DFT results

With HSE06, on the structure from r²SCAN, of the electrons alone, at long wavelengths, we obtain for AuSrO<sub>2</sub> (C2/m, No. 12) a birefringence Δn calculated with HSE06 of 0.405 and a HSE06 refractive index of 2.276. Calculations on Nb<sub>2</sub>ZnPb<sub>3</sub>O<sub>9</sub> (Cm, No. 8) with HSE06, on the structure from r²SCAN, of the electrons alone, at long wavelengths yield a birefringence Δn calculated with HSE06 of 0.110 and a HSE06 refractive index of 2.350. Experiment gives Nb2ZnPb3O9 (perovskite) a refractive index of 2.5 (single crystal, at 632.8 nm, in the basal plane, 293 K). Experiment gives Nb2ZnPb3O9 (rhombohedral, R3m) a size of the birefringence of 0.013 (single crystal, 298 K, optically positive, no applied field). With HSE06, on the structure from r²SCAN, of the electrons alone, at long wavelengths, we obtain for TiSc<sub>2</sub>O<sub>5</sub> (Cmc2<sub>1</sub>, No. 36) a birefringence Δn calculated with HSE06 of 0.035 and a HSE06 refractive index of 2.007. Calculations on CaAs<sub>2</sub>O<sub>6</sub> (P-31m, No. 162) with HSE06, on the structure from r²SCAN, of the electrons alone, at long wavelengths yield a birefringence Δn calculated with HSE06 of 0.168 and a HSE06 refractive index of 1.799. Measurements on CaAs2O6 (P-31m) find a refractive index of 1.635 (at 589 nm, greatest principal value). Calculations on K<sub>2</sub>Sb<sub>4</sub>S<sub>7</sub> (C2/c, No. 15) with HSE06, on the structure from r²SCAN+rVV10, of the electrons alone, at long wavelengths yield a birefringence Δn calculated with HSE06 of 0.375 and a HSE06 refractive index of 2.515. With HSE06, on the structure from r²SCAN, of the electrons alone, at long wavelengths, we obtain for wurtz-stannite CdAg<sub>2</sub>SiS<sub>4</sub> a birefringence Δn calculated with HSE06 of 0.074 and a HSE06 refractive index of 2.317. With HSE06, on the structure from r²SCAN+rVV10, of the electrons alone, at long wavelengths, we obtain for CuSbP<sub>2</sub>Se<sub>6</sub> (R-3, No. 148) a birefringence Δn calculated with HSE06 of 0.772 and a HSE06 refractive index of 3.014. With HSE06, on the structure from r²SCAN, of the electrons alone, at long wavelengths, we obtain for Al<sub>5</sub>Gd<sub>3</sub>O<sub>12</sub> garnet a birefringence Δn calculated with HSE06 of 0.000 and a HSE06 refractive index of 1.842. With HSE06, on the structure from r²SCAN+rVV10, of the electrons alone, at long wavelengths, we obtain for ZrS<sub>3</sub> (P2<sub>1</sub>/m, No. 11) a birefringence Δn calculated with HSE06 of 0.501 and a HSE06 refractive index of 2.556. Calculations on Sn<sub>2</sub>MgO<sub>3</sub> (Cmcm, No. 63) with HSE06, on the structure from r²SCAN+rVV10, of the electrons alone, at long wavelengths yield a birefringence Δn calculated with HSE06 of 0.226 and a HSE06 refractive index of 2.414. Calculations on Sn<sub>2</sub>TiO<sub>6</sub> (P4<sub>2</sub>/mnm, No. 136) with HSE06, on the structure from r²SCAN, of the electrons alone, at long wavelengths yield a birefringence Δn calculated with HSE06 of 0.125 and a HSE06 refractive index of 2.121. Calculations on O3-ScNaO<sub>2</sub> with HSE06, on the structure from r²SCAN, of the electrons alone, at long wavelengths yield a birefringence Δn calculated with HSE06 of 0.213 and a HSE06 refractive index of 1.830. With HSE06, on the structure from r²SCAN, of the electrons alone, at long wavelengths, we obtain for palmierite-type Nb<sub>2</sub>Ba<sub>3</sub>O<sub>8</sub> a birefringence Δn calculated with HSE06 of 0.031 and a HSE06 refractive index of 1.852. With HSE06, on the structure from r²SCAN, of the electrons alone, at long wavelengths, we obtain for HfSr<sub>2</sub>O<sub>4</sub> (P4<sub>2</sub>/ncm, No. 138) a birefringence Δn calculated with HSE06 of 0.002 and a HSE06 refractive index of 1.893. Calculations on Ga<sub>2</sub>SrAs<sub>2</sub> (P2<sub>1</sub>/c, No. 14) with HSE06, on the structure from r²SCAN+rVV10, of the electrons alone, at long wavelengths yield a birefringence Δn calculated with HSE06 of 0.421 and a HSE06 refractive index of 3.334. With HSE06, on the structure from r²SCAN, of the electrons alone, at long wavelengths, we obtain for ZrNa<sub>2</sub>S<sub>3</sub> (C2/m, No. 12) a birefringence Δn calculated with HSE06 of 0.324 and a HSE06 refractive index of 2.293. Calculations on AlYCO (R-3m, No. 166) with HSE06, on the structure from r²SCAN+rVV10, of the electrons alone, at long wavelengths yield a birefringence Δn calculated with HSE06 of 0.153 and a HSE06 refractive index of 2.459. Calculations on SnTi<sub>2</sub>O<sub>6</sub> (P-31m, No. 162) with HSE06, on the structure from r²SCAN, of the electrons alone, at long wavelengths yield a birefringence Δn calculated with HSE06 of 0.227 and a HSE06 refractive index of 2.263. Calculations on BaSr2O3 (P-3m1) with HSE06, on the structure from r²SCAN, of the electrons alone, at long wavelengths yield a birefringence Δn calculated with HSE06 of 0.001 and a HSE06 refractive index of 1.870. Calculations on Sc<sub>2</sub>Se<sub>3</sub> (Fddd, No. 70) with HSE06, on the structure from r²SCAN+rVV10, of the electrons alone, at long wavelengths yield a birefringence Δn calculated with HSE06 of 0.042 and a HSE06 refractive index of 2.775. With HSE06, on the structure from r²SCAN+rVV10, of the electrons alone, at long wavelengths, we obtain for AlLiTe<sub>2</sub> (I-42d, No. 122) a birefringence Δn calculated with HSE06 of 0.050 and a HSE06 refractive index of 2.356. With HSE06, on the structure from r²SCAN+rVV10, of the electrons alone, at long wavelengths, we obtain for PdNa<sub>2</sub>S<sub>2</sub> (Cmc2<sub>1</sub>, No. 36) a birefringence Δn calculated with HSE06 of 0.848 and a HSE06 refractive index of 2.372. With HSE06, on the structure from r²SCAN, of the electrons alone, at long wavelengths, we obtain for HgTi(AsO4)2 (C2/m) a birefringence Δn calculated with HSE06 of 0.115 and a HSE06 refractive index of 1.872.